Simulation summary

ωB97X-D3(BJ) gives gaseous AuBr3 (name: gold tribromide) an ω_1 (harmonic, 6 modes in ascending order) of 39 cm^-1, an ω_2 (harmonic, 6 modes in ascending order) of 82 cm^-1, an ω_3 (harmonic, 6 modes in ascending order) of 83 cm^-1, an ω_4 (harmonic, 6 modes in ascending order) of 241 cm^-1, an ω_5 (harmonic, 6 modes in ascending order) of 281 cm^-1 and an ω_6 (harmonic, 6 modes in ascending order) of 296 cm^-1.
r2SCAN predicts that a pair made of interstitial H and Fe on the Ga site in monoclinic Ga2O3 (charge +1, at a 6-fold site of Ga, Cs symmetry, local vibrational mode: the 2nd highest of 3, a bend or wag of H across its bond to O) has a wave number within the harmonic approximation of 1389 cm^-1, a harmonic LVM frequency ω after D-for-H substitution at the defect of 1005 cm^-1 and a ¹⁸O-labelled mode wavenumber in the harmonic approximation (label replacing one ¹⁶O at 1.06 Å from the H of the defect) of 1387 cm^-1.
r2SCAN+rVV10 predicts that the band of the Si-O stretch of O bonded to two Al and Si (one mode per cell) at the reacting site after the step O-H* + SiCl4 → O-SiCl3* + HCl on hydroxylated α-Al2O3(0001) surface with 15.3 bridging OH groups per nm² (1.4 nm² cell) (remark: such values missed their lab check in r2SCAN+rVV10; the product may have lower forms) has a wave number (harmonic) of 1028 cm^-1 and a harmonic frequency with H replaced by D of 1027 cm^-1.
rev-vdW-DF2 predicts that the band of the bend of GeH bonded to three Ge (2 modes per cell) at the reacting site before the step GeH4(g) → GeH3* + H* (at two bonded surface atoms (bare Ge and bare Ge)) on otherwise H-terminated Ge(110) (1.4 nm² cell) has an intensity-weighted band center in the harmonic approximation of 546 cm^-1.
r2SCAN gives a pair made of interstitial O and interstitial C in Si (charge 0, Cs symmetry, local vibrational mode: the highest of 5) a wave number within the harmonic approximation of 1132 cm^-1, a harmonic frequency calculated in the 64-atom host supercell with one k-point of 1140 cm^-1, a harmonic frequency with ¹³C substituted for ¹²C at the defect C atom of 1094 cm^-1 and a harmonic wavenumber for ²⁸Si → ³⁰Si substitution at a site 1.78 Å from the C atom of the defect of 1129 cm^-1.
ωB97X-D3(BJ) predicts that gaseous SiFClBr (name: bromochlorofluorosilyl radical) has an ω_1 (harmonic, 6 modes in ascending order) of 142 cm^-1, an ω_2 (harmonic, 6 modes in ascending order) of 210 cm^-1, an ω_3 (harmonic, 6 modes in ascending order) of 273 cm^-1, an ω_4 (harmonic, 6 modes in ascending order) of 442 cm^-1, an ω_5 (harmonic, 6 modes in ascending order) of 581 cm^-1 and an ω_6 (harmonic, 6 modes in ascending order) of 899 cm^-1.
r2SCAN gives a pair made of N on the O site and Cl on the O site in monoclinic ZrO2 (charge +3, at a 3-fold site of O, C1 symmetry, local vibrational mode: the only one, mainly a stretch of O-N) (remark: its lab check passed, but had no case like this) a wave number within the harmonic approximation of 1010 cm^-1, a harmonic wavenumber after ¹⁴N → ¹⁵N isotopic substitution at the defect N atom of 991 cm^-1 and a ¹⁸O-labelled mode wavenumber in the harmonic approximation (label replacing one ¹⁶O at 1.38 Å from the N of the defect) of 985 cm^-1.
r2SCAN+rVV10 gives a gain peak (mostly the scissor of NH2 bonded to Si) in the infrared difference spectrum (after less before, reacting groups only, field normal to the surface, 20 cm-1 line width) of the step N-H* + HfCl4 → N-HfCl3* + HCl on alpha-cristobalite SiO2 (101) surface carrying 4.9 × 10¹⁴ NH2/cm² (1.6 nm² cell) (remark: such values missed their lab check in r2SCAN+rVV10; one of several forms of this termination; the product may have lower forms) a wave number (harmonic) of 1582 cm^-1.
RPBE at r2SCAN's lattice gives Al on Si's site next to interstitial C in 4H-SiC (P63mc) (4H polytype, charge +1, Cs symmetry, local vibrational mode: the only one, mainly a stretch of C-C) a wave number within the harmonic approximation of 1785 cm^-1.
rev-vdW-DF2 gives the band of the Si-H stretch of SiH bonded to two Cl and Si (one mode per cell) at the reacting site after the step SiH2Cl2(g) → SiHCl2* + H* (at the two atoms of one dimer (bare Si and bare Si)) on clean Si0.75Ge0.25(001)-2×1 (2.4 nm² cell) (remark: the product may have lower forms) a wave number (harmonic) of 2130 cm^-1.
ωB97X-D3(BJ) predicts that gaseous LaCl2⁻ (singlet, anion of: lanthanum dichloride) has an ω_1 (harmonic, 3 modes in ascending order) of 43 cm^-1, an ω_2 (harmonic, 3 modes in ascending order) of 287 cm^-1 and an ω_3 (harmonic, 3 modes in ascending order) of 299 cm^-1.
HSE06 at r2SCAN's lattice predicts that Mg on Hf's site next to N on O's site in monoclinic HfO2 (P21/c) (charge +2, at a 3-fold site of O, C1 symmetry, local vibrational mode: the 2nd highest of 2, an asymmetric O-N-O stretch) (remark: its lab check passed, but had no case like this) has a wave number within the harmonic approximation of 1020 cm^-1.
PBEsol at r2SCAN's lattice predicts that interstitial H in cubic Sc2O3 (Ia-3) (charge +1, C1 symmetry, local vibrational mode: the 2nd highest of 3, a bend or wag of H across its bond to O) has a wave number within the harmonic approximation of 1121 cm^-1.
rev-vdW-DF2 predicts that the band of the rock of CH3 bonded to three Ru (mixed with the antisymmetric C-H stretch of CH3 bonded to three Ru; the higher in wavenumber of 2 such; one mode per cell) at the reacting site before the step Me* + H* → CH4 (earlier: CH4 dissociates at a bond to H) on bare Ru(0001) (1.0 nm² cell) (remark: such values missed their lab check in r2SCAN+rVV10) has a wave number (harmonic) of 517 cm^-1.
PBEsol gives the band of the rock of CH3 bonded to Si (mixed with the motion of the slab's own bonds; the higher in wavenumber of 2 such; 3 modes per cell) at the reacting site after the step C-H* + SiMe3(NMe2) → C-SiMe3* + HNMe2 on diamond(111) with one C–H bond at each surface C atom (0.9 nm² cell) (remark: the product may have lower forms; less sure, as it couples to atoms that were held) an intensity-weighted band center in the harmonic approximation of 820 cm^-1.
r2SCAN+rVV10 gives a gain peak (mostly the umbrella of CH3 bonded to C) in the infrared difference spectrum (after less before, reacting groups only, field normal to the surface, 20 cm-1 line width) of the step Hf(NEtMe)4 → Hf(NEtMe)3* + NEtMe* on bare (0001) facet of β-phase Si3N4 (1.5 nm² cell) (remark: such values missed their lab check in r2SCAN+rVV10; the product may have lower forms) a wave number (harmonic) of 1383 cm^-1.